Calculated properties

crystal; space group; case; method; remark; result
Ta5Nb3C2N2; P3m1; neutral C vacancy (site 2 of 2), 48-atom cell, from the pure elements; SevenNet-0 (machine-learned potential); -; E_f 1.61 eV
NbCo2Ni2Ag; Imm2; -; DFT-PBEsol; -; "DOS within ~0.4 eV of EF 1.014 states/eV per atom; spin polarization near the Fermi level -27.83 %; highest spin moment of any atom 0.640 Bohr magnetons; MAE (positive for easy axis) 0.016 meV/atom; E_MCA/V (easy axis positive) 0.207 MJ/m³; orbital moment m_orb of the most strongly magnetic element 0.045 Bohr magnetons"
Ta2Co; I4/mcm, #140; Ni dopant on a Co site, 1 in every 8 substituted; DFT (r2SCAN); -; "unit-cell parameter a 6.093 Å; unit cell dimension c 4.949 Å; avg. dopant–NN distance (10 neighbors) 2.584 Å; change in cell volume per atom 0.120 %"
Sr2Ag2In; P4/mbm, #127; (100) slab, 8.1 Å thick film; PET-MAD-S 1.6 (machine-learned potential); -; surface energy 0.65 J/m²
MgNi6Ge6; P6/mmm, #191; -; DFT (LDA); doubtful: it includes the strain energy of another functional's geometry; E_form -0.24 eV atom⁻¹
YAgS2; C2/m, #12; -; PET-OMAD-S+D3(BJ) (machine-learned potential); -; E_form -1.45 eV atom⁻¹
CoNiCu4; P3m1, #156; (11-20) slab, 5.0 Å thick film; AM05; -; "DOS within ~0.2 eV of EF 0.788 states/eV per atom; spin polarization near the Fermi level -54.30 %; highest spin moment of any atom 1.871 Bohr magnetons"
SnReS4; Pmma, #51; free-standing 2D crystal, 1L; DFT (LDA); -; work function Φ 3.58 eV
SrInSnH; P3m1, #156; -; DFT (r2SCAN); -; average volume per atom 24.8 Å3/atom
Cd6SSe5; P31m, #157; neutral interstitial O atom, 36-atom host supercell, chemical potentials taken from the elemental phases; DFT-PBEsol; -; E_f 0.05 eV
MgCu5; -; slab model of the (110) surface, ~10 Å slab cut parallel to {311} of the cubic parent structure, with Pd occupying the outermost Cu sites; DFT (r2SCAN); -; work function Φ 4.62 eV
CsK2Br3; Immm, #71; (010) slab, 10.3 Å thick film; DFT-PBEsol; -; E_vac − E_VBM 5.83 eV
Mg2RhAu; P4/mmm, #123; (110) slab, 9.1 Å thick film; hybrid DFT (HSE06); -; work function Φ 4.32 eV
PdPbF6; R-3m, #166; -; r²SCAN+rVV10; -; E_form -1.97 eV atom⁻¹
TiMoC; R3m; Ta substituting for Mo (site 2 of 2), 1 in 8; DFT (r2SCAN); -; "unit-cell parameter a 5.973 Å; unit cell dimension c 14.86 Å; avg. dopant–NN distance (3 neighbors) 2.154 Å; change in cell volume per atom 0.843 %"
SrLaAuSTe2; Cmcm, #63; Na dopant on a Sr site, 1 in every 6 substituted; mBEEF; doubtful: the cells may differ in a second way, such as a distortion that only some of them made, so their differences needn't come from the stated change; "calculated largest gap near EF 1.265 eV; calculated gap between the highest occupied and lowest unoccupied levels 0.000 eV"